| compound | symmetry | system | theory | remark | result |
|---|---|---|---|---|---|
| ScIn4N5 | - | (100) film, about 7 Å thick ({310} on the underlying cubic axes), with Ga for the outermost In | HSE06 | - | electron affinity 4.67 eV |
| tetragonal Ta-Al compound Ta3Al2 | P4/mbm | (100) surface plane, 13.8 Å thick layer | LDA | - | work function 4.54 eV |
| rhombohedral strontium copper silicide Sr2CuSi | R3m | (11-20) surface plane, 6.2 Å thick layer | PBEsol | - | work function 2.89 eV |
| hexagonal Pt-Au compound PtAu3 | P-6m2 | (11-20) surface plane, 5.6 Å thick layer | HISS | - | mean density of states in a window of roughly ±0.2 eV centred on E_F 0.253 states/eV per atom |
| Fe2CoPt3Ni2 | Pmmm | - | PBEsol | - | mean density of states in a window of roughly ±0.4 eV centred on E_F 0.810 states/eV per atom; spin polarization near the Fermi level -38.12 %; maximum local spin moment 3.031 μ_B |
| tetragonal molybdenum iridium nickel germanide Mo2IrNiGe2 | P-4m2 | - | r2SCAN | - | cell volume per atom 14.4 Å3/atom |
| tetragonal InBa2O3Cl | P4/nmm | (100) surface plane, 4.2 Å thick layer | r2SCAN | - | electron affinity 2.91 eV |
| rhombohedral LuHCl | R-3m | - | optPBE-vdW | - | calculated bandgap energy 0.00 eV |
| rhombohedral rubidium scandium telluride RbScTe2 | R-3m | (11-20) surface plane, 6.4 Å thick layer | r2SCAN | - | surface formation energy 0.43 J/m^2 |
| monoclinic NbTiCN | C2/m | point defect Mn_Ti (next to 5 C and 1 N), site fraction 1/12 | r²SCAN+rVV10 | doubtful: it includes the strain energy of another functional's geometry | energy of substitution 3.00 eV |
| cubic Fe-Rh-Pd-Zn compound FeRhPdZn | F-43m | (110) surface plane, 4.2 Å thick layer | PBEsol+SOC | - | work function 4.79 eV |
| tetragonal titanium copper selenide Ti4CuSe8 | I-4m2 | point defect N_i (q = 0), 26-atom supercell | r2SCAN | - | maximum host-atom displacement Δr_max 0.865 Å |
| rhombohedral Ga4N3P | R3m | (11-20) surface plane, 8.3 Å thick layer | HSE06 | - | electron affinity 3.94 eV |
| monoclinic Ti-Al compound TiAl7 | P2/m | point defect Zr_Ti, site fraction 1/4 | SCAN+rVV10 | - | mean density of states in a window of roughly ±0.4 eV centred on E_F 0.432 states/eV per atom |
| rhombohedral lanthanum cobalt rhodium oxide La2CoRhO6 | R-3 | (11-20) surface plane, 11.2 Å thick layer | PET-OMat-S (machine-learned potential) | - | surface formation energy 0.95 J/m^2 |
| In3AlSb4 | Cm | Si substituting for Sb (site 7 of 8), 1 in 16 | r2SCAN | - | energy of substitution 1.21 eV |